First-principles data

Ge₅C₃ [P4̄3m, no. 215] | DFT-r2SCAN | energy of mixing from Ge and C in the Fd-3m structure: 577.2 meV/atom